LAK on r²SCAN geometries predicts that an O atom (bonded to 1 Ga and 2 Zn at 1.83 to 1.96 Å) (the lower in coupling of 2 such) in amorphous InGaZnO_x (In/Ga/Zn molar ratio 1/1/4) (undefected host, quenched structure no. 5) (remark: such values missed their lab check; a learned potential made the glass) has a ¹⁷O C_Q of 4.50 MHz.
LAK on r²SCAN geometries predicts that an O atom (bonded to 4 In; 3.10 Å from the defect) at an O vacancy (charge +2; the missing O was bonded to 3 In; nearest metals In at 2.0 Å, In at 2.3 Å, Zn at 3.3 Å, In at 3.3 Å and In at 3.6 Å) in a-InZnO (In:Zn = 2:1) (remark: such values missed their lab check; a learned potential made the glass; the structure isn't a minimum in HSE06; includes a lasting rearrangement of the glass) has a ¹⁷O C_Q of -1.88 MHz.
LAK on r²SCAN geometries predicts that an O atom (bonded to 1 Ga and 3 Zn at 1.85 to 2.28 Å) in amorphous Ga-Zn oxide (Ga:Zn = 1:1) (defect-free, quenched sample 4) (remark: such values missed their lab check; a learned potential made the glass) has a ¹⁷O C_Q of 4.11 MHz.
r²SCAN with semicore states gives an O atom (bonded to 1 In, 1 Ga and 1 Zn at 1.80 to 2.09 Å) in amorphous InGaZnO_x (In/Ga/Zn molar ratio 1/4/1) (undefected host, quenched structure no. 7) (remark: such values missed their lab check; a learned potential made the glass) a ¹⁷O C_Q of -5.66 MHz.
HSE06 on r²SCAN geometries gives an O atom (bonded to 3 Ga; 3.00 Å from the defect) at an O vacancy (charge +2; the missing O was bonded to 3 In and 1 Ga; nearest metals Ga at 1.8 Å, In at 2.1 Å, In at 2.1 Å, In at 2.6 Å and Ga at 3.8 Å) in a-InGaO (In:Ga = 2:1) (remark: such values missed their lab check; a learned potential made the glass; includes a lasting rearrangement of the glass) a ¹⁷O C_Q of 6.08 MHz.
HSE06 on r²SCAN geometries predicts that an O atom (bonded to 2 In and 1 Ga; 3.82 Å from the defect) at interstitial H (charge -1; as a hydroxyl; nearest metals Ga at 2.4 Å, In at 2.7 Å, In at 2.8 Å, Ga at 3.0 Å and Ga at 3.1 Å) in a-InGaO (In:Ga = 1:1) (remark: such values missed their lab check; a learned potential made the glass; it may ionize in a larger cell; metals trap two of the electrons, and in HSE06 such forms are almost never as stable as charge +1) has a ¹⁷O C_Q of 5.05 MHz.
r2SCAN meta-GGA gives an O atom (bonded to 1 In and 3 Zn; 2.67 Å from the defect) at interstitial H (charge -1; as H on metal; nearest metals Zn at 1.6 Å, Zn at 1.8 Å, Zn at 2.2 Å, Zn at 3.3 Å and Zn at 3.3 Å) in amorphous In-Zn oxide (In:Zn = 1:5) (remark: such values missed their lab check; a learned potential made the glass; usually not the lowest form at this charge; includes a lasting rearrangement of the glass) a ¹⁷O C_Q of -2.97 MHz and an electric-field-gradient (EFG) asymmetry η of 0.82.
r²SCAN with semicore states predicts that an O atom (bonded to 2 In and 2 Ga at 1.89 to 2.40 Å) in amorphous InGaZnO_x (In/Ga/Zn molar ratio 2/3/1) (undefected host, quenched structure no. 6) (remark: such values missed their lab check; a learned potential made the glass) has a ¹⁷O C_Q of 4.20 MHz.
r2SCAN meta-GGA predicts that an O atom (bonded to 3 In and 1 Zn; 3.69 Å from the defect) at an O vacancy (charge +2; the missing O was bonded to 4 In; nearest metals In at 2.4 Å, In at 2.4 Å, In at 2.5 Å, In at 2.6 Å and Zn at 3.7 Å) in a-InZnO (In:Zn = 5:1) (remark: such values missed their lab check; a learned potential made the glass) has a ¹⁷O C_Q of 3.27 MHz and an electric-field-gradient (EFG) asymmetry η of 0.68.
r2SCAN meta-GGA gives an O atom (bonded to 4 In; 3.08 Å from the defect) at an O vacancy holding two H (charge 0; as two H on metals; the missing O was bonded to 1 In and 2 Zn; nearest metals Zn at 1.9 Å, In at 2.1 Å, Zn at 2.1 Å, Zn at 2.8 Å and Zn at 3.0 Å) in amorphous InGaZnO_x (In/Ga/Zn molar ratio 5/1/6) (remark: such values missed their lab check; a learned potential made the glass; includes a lasting rearrangement of the glass) a ¹⁷O C_Q of -1.95 MHz and an electric-field-gradient (EFG) asymmetry η of 0.41.
r2SCAN meta-GGA predicts that an O atom (bonded to 1 In and 2 Ga; 3.23 Å from the defect) at an O vacancy holding one H (charge +1; as H on metal; the missing O was bonded to 1 In, 1 Ga and 1 Zn; nearest metals Ga at 1.8 Å, Zn at 2.3 Å, In at 2.6 Å, Ga at 3.2 Å and Zn at 3.3 Å) in amorphous InGaZnO_x (In/Ga/Zn molar ratio 1/2/1) (remark: such values missed their lab check; a learned potential made the glass) has a ¹⁷O C_Q of 6.18 MHz and an electric-field-gradient (EFG) asymmetry η of 0.25.
LAK on r²SCAN geometries predicts that an O atom (neighbours Ga at 1.91 Å (which has 3 O), Zn at 1.94 Å (4 O), Zn at 2.00 Å (4 O), Zn at 2.00 Å (3 O); 2.5 Å from the defect) at an O vacancy holding one H (charge +1; as H on metal; the missing O was bonded to 1 Ga and 3 Zn; nearest metals Ga at 1.7 Å, Zn at 2.2 Å, Zn at 2.3 Å, Zn at 2.6 Å and Zn at 3.4 Å) in amorphous Ga-Zn oxide (Ga:Zn = 1:2) (remark: such values missed their lab check; a learned potential made the glass) has a ¹⁷O C_Q of -2.35 MHz and an electric-field-gradient (EFG) asymmetry η of 0.50.